{"formula": "CaMoRuP₂", "sg": "I-4m2", "xc": "r2SCAN", "magnitude of the Mo quadrupole coupling constant [MHz]": 4.87, "highest ν_NQR(Mo) [MHz]": 1.46, "main component V_zz of the EFG tensor at Ru [×10²¹ V/m²]": 8.70, "asymmetry parameter of the electric field gradient at Ru": 0.00, "magnitude of the Ru quadrupole coupling constant [MHz]": 96.7, "highest ν_NQR(Ru) [MHz]": 29.0}
{"formula": "Sc₃Ru₃Ge₂P", "sg": "P-62m", "xc": "r2SCAN", "magnitude of the Ru quadrupole coupling constant [MHz]": 79.7, "highest ν_NQR(Ru) [MHz]": 23.0, "main component V_zz of the EFG tensor at Ge [×10²¹ V/m²]": 2.64, "asymmetry parameter of the electric field gradient at Ge": 0.00, "magnitude of the Ge quadrupole coupling constant [MHz]": 12.5, "highest ν_NQR(Ge) [MHz]": 2.09}
{"formula": "CaSb₂Te₄", "sg": "R-3m", "xc": "r²SCAN+rVV10", "magnitude of the Sb quadrupole coupling constant [MHz]": 9.35, "highest ν_NQR(Sb) [MHz]": 2.80}
{"formula": "MgNi₂Ga₃", "sg": "Cmcm", "xc": "r2SCAN", "magnitude of the Ni quadrupole coupling constant [MHz]": 7.26, "highest ν_NQR(Ni) [MHz]": 3.90}
{"formula": "BaInGa₂Ge", "sg": "Imm2", "xc": "r2SCAN", "magnitude of the In quadrupole coupling constant [MHz]": 107, "highest ν_NQR(In) [MHz]": 16.8, "main component V_zz of the EFG tensor at Ge [×10²¹ V/m²]": 1.84, "asymmetry parameter of the electric field gradient at Ge": 0.93, "magnitude of the Ge quadrupole coupling constant [MHz]": 8.72, "highest ν_NQR(Ge) [MHz]": 1.34}
{"formula": "CsCaIrCl₆", "sg": "P312", "xc": "r²SCAN+rVV10", "magnitude of the Ca quadrupole coupling constant [MHz]": 1.39, "highest ν_NQR(Ca) [MHz]": 0.298, "main component V_zz of the EFG tensor at Cl [×10²¹ V/m²]": 18.6, "asymmetry parameter of the electric field gradient at Cl": 0.26, "magnitude of the Cl quadrupole coupling constant [MHz]": 36.8, "highest ν_NQR(Cl) [MHz]": 18.6}
{"formula": "Sc₃IrPd₂Al₃", "sg": "P-62m", "xc": "r2SCAN", "magnitude of the Pd quadrupole coupling constant [MHz]": 67.0, "highest ν_NQR(Pd) [MHz]": 20.1, "main component V_zz of the EFG tensor at Al [×10²¹ V/m²]": 2.04, "asymmetry parameter of the electric field gradient at Al": 0.87, "magnitude of the Al quadrupole coupling constant [MHz]": 7.25, "highest ν_NQR(Al) [MHz]": 1.96}
{"formula": "LaMnAgSi₂", "sg": "I-4m2", "xc": "r2SCAN", "magnitude of the Mn quadrupole coupling constant [MHz]": 18.9, "highest ν_NQR(Mn) [MHz]": 5.68, "main component V_zz of the EFG tensor at Ag [×10²¹ V/m²]": -0.36, "asymmetry parameter of the electric field gradient at Ag": 0.00, "main component V_zz of the EFG tensor at Si [×10²¹ V/m²]": -2.46, "asymmetry parameter of the electric field gradient at Si": 0.88}
{"formula": "Eu₂RhAl₄Ge₂", "sg": "I4/mmm", "xc": "r2SCAN", "magnitude of the Ge quadrupole coupling constant [MHz]": 3.66, "highest ν_NQR(Ge) [MHz]": 0.610}
{"formula": "Ba₂CaLaSe₄", "sg": "P2/m", "xc": "r²SCAN+rVV10", "magnitude of the La quadrupole coupling constant [MHz]": 12.9, "highest ν_NQR(La) [MHz]": 2.69}
{"formula": "BaPt₂InSn", "sg": "P2₁/m", "xc": "r2SCAN", "magnitude of the In quadrupole coupling constant [MHz]": 38.1, "highest ν_NQR(In) [MHz]": 6.29, "main component V_zz of the EFG tensor at Sn [×10²¹ V/m²]": 6.10, "asymmetry parameter of the electric field gradient at Sn": 0.82}
{"formula": "Sr₄MgGa₂", "sg": "R-3m", "xc": "r2SCAN", "magnitude of the Ga quadrupole coupling constant [MHz]": 3.26, "highest ν_NQR(Ga) [MHz]": 1.63}
{"formula": "Pd₈CuZn₂", "sg": "C2/m", "xc": "r2SCAN", "magnitude of the Zn quadrupole coupling constant [MHz]": 4.51, "highest ν_NQR(Zn) [MHz]": 1.33}
{"formula": "Co₂TaAl", "sg": "P4/mmm", "xc": "r2SCAN", "magnitude of the Ta quadrupole coupling constant [MHz]": 723, "highest ν_NQR(Ta) [MHz]": 155, "main component V_zz of the EFG tensor at Al [×10²¹ V/m²]": -1.65, "asymmetry parameter of the electric field gradient at Al": 0.00, "magnitude of the Al quadrupole coupling constant [MHz]": 5.86, "highest ν_NQR(Al) [MHz]": 1.76}
{"formula": "Rb2ZrO3", "sg": "Cmcm", "xc": "r2SCAN", "magnitude of the Zr quadrupole coupling constant [MHz]": 25.7, "highest ν_NQR(Zr) [MHz]": 6.96}
{"formula": "C4H14Cl4CuN2", "sg": "P21/c", "xc": "r²SCAN+rVV10", "magnitude of the Cu quadrupole coupling constant [MHz]": 51.5, "highest ν_NQR(Cu) [MHz]": 25.8}